First-principles data

Calculations on tetragonal Au6GdSi2 (P4/mmm, no. 123) with DFT-r2SCAN yield a mean atomic volume of 18.1 Å³ per atom.
With DFT-PBEsol, we obtain for monoclinic As5Ga6P (C2, no. 5) (+2% strain applied along the [100] axis) an electron effective mass m* of 0.03 m0.